DFT results

| Crystal | Case | Functional | Remark | Elastic stiffness constant C11 [GPa] | Elastic stiffness constant C22 [GPa] | Elastic stiffness constant C33 [GPa] | Elastic stiffness constant C23 [GPa] | Elastic stiffness constant C13 [GPa] | Elastic stiffness constant C12 [GPa] |
|---|---|---|---|---|---|---|---|---|---|
| cation-codoped polar orthorhombic HfO2 containing Y (6.25% of cation sites) and Nb (6.25% of cation sites) | (001)-oriented film, ε = -2% (biaxial), one Hf28Y2Nb2O64 special quasirandom structure, monodomain, x1 along the long cell axis, x3 along P referenced to fluorite | DFT (LDA) | not checked against measurements | 478 | 419 | 427 | 160 | 160 | 215 |